At the r²SCAN+rVV10 level, SiSe (space group P$\bar{4}$m2, tetragonal) shows a ΔH$_f$ of -0.31 eV per atom.

At the r²SCAN+rVV10 level, the magnesium chromium zirconium telluride MgCr$_2$ZrTe$_5$ (space group C2/m, monoclinic) (remark: the magnetic order is undecided) shows a largest atom-resolved magnetic moment of 3.78 μ_B, a magnetization of 0.26 T, a magnitude of the spin polarisation P at the Fermi energy of 58 % and an energy gain of the FM state over the most stable alternative spin configuration of -1 meV per magnetic atom.

At the r²SCAN+U+rVV10 level, CoSnWO6 (space group P-31c) shows a magnetic moment per atom of 0.00 Bohr magnetons per atom.

According to r²SCAN+rVV10, the platinum gallium tantalum telluride PtGaTaTe$_5$ (space group P6$_3$mc, hexagonal) has a volume per atom of 27.7 Å3/atom.

According to r²SCAN+rVV10, SiSe$_3$ (space group Pc, monoclinic) has a magnetic moment per atom of 0.00 Bohr magnetons per atom.

According to r2SCAN meta-GGA, the lanthanum silver oxide La$_3$AgO$_5$ (space group R3m, rhombohedral) has a magnetic moment per atom of 0.00 Bohr magnetons per atom.

At the G0W0 from r²SCAN level, CaS$_3$O$_9$ (space group C2, monoclinic) shows a G0W0-corrected r2SCAN minimum direct band gap of 6.72 eV and a G₀W₀/r²SCAN gap difference E$_g$(direct) − E$_g$(fundamental) of 0.08 eV.

At the r2SCAN meta-GGA level, the (100) surface of barium iron sulfide BaFe$_2$S$_4$ (space group I422, tetragonal) shows an ionization potential (IP) of 5.63 eV.

According to r2SCAN meta-GGA, Ta$_5$Re$_2$Os$_8$Al$_5$ intermetallic (space group P4/mmm, tetragonal) has a volume per atom of 14.9 Å3/atom.

At the r²SCAN+rVV10 level, CaMgAg$_2$Bi$_2$ intermetallic (space group P2$_1$/m, monoclinic) shows a calculated density of 7.77 g/cm^3, a ΔE vs. competing phases of 94 meV/atom, a cohesive energy of the solid of 2.93 eV per atom and a N(E$_F$) of 0.03 per eV per atom.

When Al2Te3 (phase not stated) is measured, the formation enthalpy is -318.8 kJ/mol (298 K). According to r²SCAN+rVV10, the aluminum telluride Al$_2$Te$_3$ (space group C2/m, monoclinic) has a ΔH$_f$ of -0.49 eV per atom.

According to r2SCAN meta-GGA, Cd$_6$TeSe$_5$ (space group Pmm2, orthorhombic) has a r2SCAN electronic dielectric constant of 6.76.